[r²SCAN] BaSi2 (P6/mmm): density of states within about 0.4 eV of the Fermi energy = 0.505 states/eV per atom
[LDA] ordered AlSb0.375P0.625 (C2, #5): hole effective mass (harmonic mean over directions) = 0.336 m_e
[GGA-PBEsol] Hf2MoSi2 (P4/mbm, #127): density of states within about 0.4 eV of the Fermi energy = 0.359 states/eV per atom, arithmetic mean of the Voigt and Reuss shear moduli = 120.4 GPa, E_Hill = 296.6 GPa, elastic stiffness c11 = 338.3 GPa, elastic stiffness c12 = 130.3 GPa, elastic stiffness c13 = 113.8 GPa
[r2SCAN+SOC] La3Sb (Pm-3m), (311) surface, 8.9 Å film: WF = 2.77 eV
[PET-MAD-S 1.6 (machine-learned potential)] post-perovskite MgGeO3 (Cmcm, #63), Sn_{Mg}, substituted fraction x = 1/6: substitution energy = 5.90 eV
[HSE12] Hf2SnSe6 (P-31m, #162), ultrathin sheet, 4-layer stack: computed Eg (direct) = 1.511 eV
[r²SCAN] TaMnGe (P-62m, #189), (10-10) surface, film 5.6 angstroms in thickness: density of states within about 0.2 eV of the Fermi energy = 0.661 states/eV per atom, spin polarisation of the electronic states near the Fermi level = -17.48 %, largest local magnetic moment (spin contribution) = 3.943 μ_B
[HSE] Sr2Ni3 (Immm, #71): density of states within about 0.2 eV of the Fermi energy = 0.451 states/eV per atom
[GGA-PBEsol] Ti2NbSn (Ama2, #40), (110) surface, film 6.4 angstroms in thickness: WF = 3.85 eV
[r²SCAN] L12 MnNi3 (Pm-3m), Sn substituting for Ni, 1 in 24: density of states within about 0.4 eV of the Fermi energy = 0.589 states/eV per atom, spin polarisation of the electronic states near the Fermi level = -30.98 %, largest local magnetic moment (spin contribution) = 3.652 μ_B
[r²SCAN] Sn3Se4, ultrathin sheet: WF = 5.25 eV
[r²SCAN] MnZnF4 (Pnc2, #30), neutral v_{F} (next to 1 Mn and 2 Zn), cell size N_atoms = 24 (remark: not the ground state): cell spin magnetic moment = 19 μ_B, largest local magnetic moment (spin contribution) = 4.404 μ_B
[PET-OMat-S (machine-learned potential)] HfSi2 (C2/c, #15), Zn_{Si} (next to 6 Hf and 2 Si), substituted fraction x = 1/20: substitution energy = 0.26 eV
[PBEsol0] In6AlPAs6 (Imm2, #44), neutral P_{i}, cell size N_atoms = 28 (remark: doubtful): cell spin magnetic moment = 0.000 μ_B, largest local magnetic moment (spin contribution) = 0.000 μ_B
[HSE] InGaBP3 (Imm2, #44), neutral Ga_{P} (next to 2 B), supercell size: 30 atoms, reference: pure elements (remark: doubtful: it includes the strain energy of another functional's geometry): formation energy = 0.82 eV
[HSE] Ba3SrZr2S4Te4 (Amm2, #38): mass density = 5.038 g/cc, ⟨dNN⟩ = 2.873 Å, lattice parameter a = 7.081 Å, b = 7.082 Å, lattice parameter c = 17.36 Å, avg. distance from Ba to its 9 NNs = 3.495 Å
[LDA] V2WRh (P4/mmm, #123), (110) surface, film 6.4 angstroms in thickness: density of states within about 0.2 eV of the Fermi energy = 1.318 states/eV per atom
[r2SCAN+D3(BJ)] HfTiS2Se2 (P2/m, #10), Al_{Ti}, substituted fraction x = 1/4: lattice parameter a = 5.919 Å, b = 3.579 Å, lattice parameter c = 6.200 Å, doped-site bond distance d_avg, averaged over the 6 nearest neighbours = 2.483 Å, per-atom volume change ΔV/V0 = -0.838 %
[TASK] Sc2ZnO4 (R3m, #160), neutral Zn_{Sc} (4-fold site), cell size N_atoms = 28: cell spin magnetic moment = 0.998 μ_B, largest local magnetic moment (spin contribution) = 0.117 μ_B
[GGA-PBEsol] MgCd4S3Te2 (I-4m2, #119), neutral v_{S} (site 1 of 2), cell size N_atoms = 30: computed widest gap in the density of states around EF = 1.058 eV, computed electronic gap between occupied and empty levels = 1.058 eV
[MS-PBEl] Bi6S11I (Cm, #8), far configuration (remark: doubtful: it includes the strain energy of another functional's geometry): E_int of the pair (< 0 for attraction) = -0.603 eV
[BEEF-vdW] CuIn2SbSe2 (F222, #22): optical reflectivity at a wavelength of 589 nm = 34.94 %, RI at 589 nm = 3.595, imaginary refractive index (589 nm) = 0.994, RI at 193 nm = 1.165, imaginary refractive index (193 nm) = 2.163
[MS1] Cu3Au-type Pt3In: density of states within about 0.4 eV of the Fermi energy = 0.659 states/eV per atom
[r²SCAN] Pt8In2P (P4/mmm, #123): density of states within about 0.4 eV of the Fermi energy = 0.441 states/eV per atom
[LDA] ilmenite-type ZnSiO3 (R-3), (11-20) surface, 7.1 Å film (remark: doubtful: it includes the strain energy of another functional's geometry): surface formation energy = 1.50 J m-2
[HSE06@PBE] rutile HfO2 (P42/mnm), (001) surface, 6.4 Å film: computed bandgap = 5.79 eV; vs observed: bulk HfO2 (phase not stated): band gap = 5.5 eV (bulk)
[GGA-PBEsol] Nb10Ge7 (P-31m, #162), neutral H_{i}, 34-atom simulation cell, Nb-rich chemical potentials: formation energy = -0.34 eV
[GGA-PBEsol] ordered CdS0.125Te0.875 (Amm2, #38), neutral v_{Cd} (site 1 of 4), supercell size: 32 atoms, reference: pure elements (remark: doubtful): formation energy = 2.41 eV
[PET-OMat-S (machine-learned potential)] CaTi2O4 (Cmcm, #63), Hf_{Ca}, substituted fraction x = 1/6: substitution energy = 1.61 eV
[MACE-MPA-0 (machine-learned potential)] A15 Nb3Sn, Au_{Nb}, substituted fraction x = 1/24: substitution energy = 0.71 eV
[HSE12] ordered Ge0.125Si0.875 (R-3m, #166), As_{Ge}, biaxially strained by +0.8% in the (0001) plane ({111} in cubic notation), substituted fraction 1/4: density of states within about 0.4 eV of the Fermi energy = 0.340 states/eV per atom
[r²SCAN] Hf2Zn (I4/mmm), (100) surface, 11.2 Å film: surface formation energy = 2.13 J m-2